{"formula": "SiH3SiHSiH3 adsorbed on Si-terminated CoSi2(111) precovered with 16.1 Si per nm²", "case": "1.12 nm² cell", "xc": "optB88-vdW//rev-vdW-DF2", "remark": "the same calculation in rev-vdW-DF2 missed its lab check on clean surfaces; a bond is so stretched that an adsorbate may be little more than its pieces; an adsorbed state may be short-lived", "shift in adsorption energy vs. the clean surface (positive if weaker) [eV]": 0.30}
{"formula": "AlMe2Cl adsorbed on Mo(110), with half a layer of O in threefold hollows (2×1)", "case": "associative (non-dissociative) adsorption at 0.89 nm⁻²", "xc": "r²SCAN+rVV10", "remark": "not checked against measurements; at best metastable, as a reacted form is lower in r2SCAN+rVV10", "adsorption energy relative to half a free dimethylaluminium chloride molecule, [AlMe2Cl]2 [eV]": -1.41}
{"formula": "baddeleyite (ZrO2)", "case": "Hg dopant on a Zr site (HgZr), N↑ − N↓ equivalent to 1 μB at q = -1 and 0 μB at q = -2", "xc": "r2SCAN", "remark": "one charge is never the lowest (negative U); such values missed their lab check", "lattice relaxation energy in charge state -1, starting from the relaxed structure of charge state -2 [eV]": 0.64, "electron–phonon coupling strength (Huang–Rhys factor) in charge state -1, from the geometry of charge state -2": 18, "energy of the effective phonon mode at charge -1, 1D configuration coordinate for the -1/-2 transition [meV]": 25, "lattice relaxation energy in charge state -2, starting from the relaxed structure of charge state -1 [eV]": 0.83, "electron–phonon coupling strength (Huang–Rhys factor) in charge state -2, from the geometry of charge state -1": 24, "energy of the effective phonon mode at charge -2, 1D configuration coordinate for the -1/-2 transition [meV]": 27}
{"formula": "amorphous mixed oxide of indium, gallium and zinc in the atomic proportions 2:1:2", "case": "In atom (bonded to 5 O at 2.05 to 2.31 Å), quenched structure 1, no defects", "xc": "LAK on r²SCAN geometries", "remark": "such values missed their lab check, which had only other elements; a learned potential made the glass", "quadrupole coupling constant C_Q of ¹¹⁵In [MHz]": -118}
{"formula": "amorphous TiO2 with 4.1 OH/nm²", "case": "(1-ethyl-1,4-cyclohexadiene)(ethylbenzene)ruthenium adsorbed, 1.46 nm² supercell", "xc": "r²SCAN+rVV10", "remark": "crowded by its periodic images; one patch of a glass that a learned potential made", "shortest Ru–H distance between the molecule and the surface (Ru in the molecule, H in the surface) [Å]": 2.51, "maximum fractional increase in the molecule's Ru-C bond length upon adsorption [%]": 3, "net charge of the adsorbed molecule by Bader charge analysis [e]": 0.13}
{"formula": "CH3 adsorbate on dimerized Si0.5Ge0.5(100), 2×1 reconstruction, every dimer atom carrying exactly one H", "case": "coverage 0.82 per nm², reacted: CH4 (with H from the surface, unbound)", "xc": "HSE06-D3//r²SCAN+rVV10", "remark": "not checked against measurements; one random arrangement of the alloy; other products may be lower", "reaction energy for chemisorption from the gas, with reaction at the surface (negative = exothermic) [eV]": -1.77}
{"formula": "MeNH2 adsorbed on β-Si3N4(0001) with 6.0 NH2 and 6.0 NH per nm²", "case": "associative (non-dissociative) adsorption at 0.67 nm⁻²", "xc": "RPA@PBEsol//r²SCAN+rVV10", "remark": "not checked against measurements", "energy of adsorption, negative when adsorption is favorable [eV]": -0.22}
{"formula": "a shorted capacitor of wurtzite Al0.67Sc0.33N (0001) between C-ended TiC(111) electrodes", "case": "8 cation planes thick, ordered alloy with zigzag chains of the rarer cation, rock-salt TiC strained to fit the film, single domain", "xc": "PBEsol with a finer k-mesh on r²SCAN+rVV10 geometries", "remark": "the same calculation in HSE06 missed its lab check; the electrode is strained by up to 7.1%; an electrode reconstructed; an interface reacted; a band edge is near the Fermi level in r2SCAN+rVV10, so carriers may spill into the film", "electron Schottky barrier height with polarization pointing away from the interface [eV]": 2.45, "electron Schottky barrier height with polarization pointing toward the interface [eV]": 1.12, "hole SBH at the interface on the tail side of the polarization vector [eV]": -0.04, "p-type SBH (polarization into the interface) [eV]": 1.28}
{"formula": "the reactant complex of the gas-phase ligand exchange BBr3 + SiH3N(CH3)2 → BBr2N(CH3)2 + SiH3Br", "case": "singlet", "xc": "r²SCAN-D4//ωB97X-D3(BJ)", "remark": "not checked against measurements", "ΔH(298 K) relative to separated reactants [kJ mol⁻¹]": -99.7}
{"formula": "Al0.25Ga0.75N/GaN(0001) with the Al0.25Ga0.75N coherently strained to the substrate", "case": "Al atom (bonded to 4 N at 1.83 to 2.29 Å; 2.7 Å from the defect's centre; 1.7 Å into the Al0.25Ga0.75N from the interface at the N face (000-1) of GaN) at an N vacancy (charge +3; 0.9 Å into the GaN from the interface at the N face (000-1) of GaN) in a stack", "xc": "PBEsol ΔSCF on HSE06 geometries", "remark": "atoms' shifts narrowly missed their lab check; one small model of the interface; the alloy is an ordered stand-in; the frozen core made Al's shifts 12% off in test molecules", "Al 2p core-level shift (CLS) referenced to the same atom in the defect-free cell [eV]": 1.45, "initial-state contribution to the Al 2p core-level shift relative to the same atom without the defect [eV]": 1.47, "final-state component of the Al 2p CLS vs. the same atom in the defect-free cell [eV]": -0.02}
{"formula": "P adatom on the mixed Al/Sc-terminated Al3Sc(111) surface", "case": "lowest-energy site at a coverage of 1.1 P/nm²", "xc": "rev-vdW-DF2", "remark": "this method missed its lab check on pure metals", "binding energy of P to the surface with respect to gaseous PH3 minus 3/2 H2 (negative when exothermic) [eV]": -1.36}
{"formula": "added chlorine atom in amorphous Ti35Si22N43", "case": "mean across supercells", "xc": "r2SCAN", "remark": "not checked against measurements; a most stable site has a host atom moved to another place, and a lower one may have been missed; the glass itself settled at a site, which makes this unsure; the chain of hops may not join up in DFT; a learned potential made the glass", "zero-point correction to the activation energy of diffusion [eV]": 0.00}
{"formula": "MgO", "sg": "Fm-3m", "case": "interstitial O, charge +1, spin 1/2, about C2h symmetry, nucleus: Mg with 6 O at 1.97 to 2.12 Å, 2.12 Å from the atom with the most spin, mean of 2 alike", "xc": "DD-PBE0 on HSE06 geometries", "remark": "the isotropic part lacks core polarization", "isotropic HFCC of magnesium-25 [MHz]": 1.23, "anisotropic ²⁵Mg hyperfine coupling constant b (A∥ = a + 2b) [MHz]": -0.50}
{"formula": "fluorinated α-Al2O3(0001), with 15.3 bridging F per nm²", "case": "etch step *AlF3 + HCl(g) → *AlF3-Cl + H (on 1 O) (HCl splitting its H-Cl bond), 1.37 nm² surface cell", "xc": "rev-vdW-DF2//r²SCAN+rVV10", "remark": "not checked against measurements; a lower path may exist; a surface atom is also pulled from its site; the reacting atom has left the lattice", "energy barrier for the back reaction [eV]": 3.88}
{"formula": "gas-phase dissociative ionization e⁻ + hfac → CF3C(O)CHCO⁺ + CF3 + 2 e⁻", "case": "parent molecule: the neutral radical of the hexafluoroacetylacetonato ligand", "xc": "ωB97M-V//ωB97X-D3(BJ)", "remark": "not checked against measurements", "thermodynamic energy threshold E_thr at 0 K [eV]": 11.22}
{"formula": "bare NiO(100)", "case": "top Ni atom (originally bonded to 5 O) carrying 1 OCH3 (the surface has 1 H on its O atoms), 1.38 nm² cell", "xc": "r²SCAN+rVV10", "QTAIM charge of the Ni atom [e]": 1.26, "Q_Bader(ligands, total) [e]": -0.65, "outward displacement Δz of the nickel atom [Å]": 0.22, "minimum Ni-surface bond length [Å]": 2.10, "N_b(Ni–surface), remaining": 4}
{"formula": "2H-MoSe2", "case": "Sb dopant on a Mo site (SbMo)", "xc": "DD-RSH-CAM", "remark": "a charge may not be stable; this method missed its lab check", "upper limit of the stable charge-state range [e]": 1, "minimum stable charge q_min [e]": -2}
{"formula": "amorphous InGaZnO4 with 6.9 OH groups/nm²", "case": "C atom (bonded to 3 H and Al; one of 2 alike) of intact adsorbed AlMe2(OiPr), adsorbed at an areal density of 0.86/nm²", "xc": "PBEsol ΔSCF on r²SCAN+rVV10 geometries", "remark": "its lab check passed, but had no case like this; one small patch, and a learned potential made the glass; the surface is metastable, as it has a lower form; a bond of the surface opens", "C 1s core-electron binding energy (CEBE) from the adsorbate-free substrate's vacuum level on a scale anchored to one measured line [eV]": 288.13}
{"formula": "hydroxylated (001) surface of monoclinic HfO2 with 7.6 bridging OH groups per nm²", "case": "band of the antisymmetric Hf-O stretch of O bonded to three Hf (mixed with the skeletal bend at Hf bonded to seven O; the 3rd highest in wavenumber of 3 such; one mode per cell) at the reacting site after the step O-H* + HfCl4 → O-HfCl3* + HCl, cell area 1.1 nm²", "xc": "rev-vdW-DF2", "remark": "the product may have lower forms", "average length of the stretching bonds [Å]": 2.100}
{"formula": "a-Al2O3 on a-SiO2", "case": "Al atom (bonded to 4 O at 1.68 to 1.89 Å; 1.9 Å from the defect's centre; 0.9 Å into the amorphous Al2O3 from the interface) at an O vacancy (charge +2; 1.2 Å into the amorphous Al2O3 from the interface) in a stack", "xc": "r²SCAN ΔSCF on HSE06 geometries", "remark": "atoms' shifts narrowly missed their lab check; one small model of the interface; includes a wider rearrangement of the stack; the frozen core made Al's shifts 12% off in test molecules", "Al 2p core-level shift (CLS) referenced to the same atom in the defect-free cell [eV]": 1.98}
{"formula": "amorphous SiO2 with 4.1 OH/nm²", "case": "band of the Si-O stretch of OH bonded to Si (mixed with the motion of the slab's own bonds; bend of OH bonded to Si; one mode per cell) at the reacting site after the step O-H* + SiHCl3 → O-SiHCl2* + HCl, cell area 1.5 nm²", "xc": "r²SCAN+rVV10", "remark": "such values missed their lab check in r2SCAN+rVV10; one small patch, and a learned potential made the glass; the product may have lower forms; less sure, as it couples to atoms that were held", "harmonic vibrational frequency [cm⁻¹]": 954, "ν̃_harm with H replaced by ²H [cm⁻¹]": 927}
{"formula": "ZrHfO4", "sg": "Pc", "case": "Co interstitial (Co_i), alloy with ordered site occupancies, in the most stable geometry found along its diffusion pathway", "xc": "HSE06", "remark": "a rival form or path lies close; the supercell may bias an open shell's anisotropy; not checked against measurements", "lowest principal value of the force dipole tensor at defect charge q = +3, Fermi level at the top of the valence band (positive when it dilates the crystal) [eV]": 11.4, "median eigenvalue of P_ij for q = +3 and E_F = E_v (positive = lattice expansion) [eV]": 15.6, "maximum eigenvalue of the elastic dipole tensor P_ij for q = +3 and E_F = E_VBM (positive = expansive) [eV]": 37.3}
{"formula": "an O vacancy near the interface of amorphous Al2O3 on amorphous InGaZnO4", "case": "1.5 Å into the amorphous InGaZnO4 from interface 1, at a site bonded to 1 Ga + 2 In", "xc": "HSE06", "remark": "one site in one model; a metastable level; the glass itself may hold the carrier; the carrier is trapped on other atoms nearby; this method missed its lab check", "trap energy E_T − E_V for the +1/0 transition, with respect to the a-InGaZnO4 valence band [eV]": 2.54, "E_c − E(+1/0), amorphous InGaZnO4 [eV]": 0.08, "trap energy E_T − E_V for the +1/0 transition, with respect to the a-Al2O3 valence band [eV]": 2.14, "E_c − E(+1/0), amorphous Al2O3 [eV]": 3.30}
{"formula": "scission of chemisorbed SiHF2 into adsorbed SiHF and adsorbed F on CsCl-type RuSi(110) with Ru/Si termination", "xc": "optB88-vdW//rev-vdW-DF2", "remark": "not checked against measurements", "reaction energy with each species adsorbed separately [eV]": 0.79}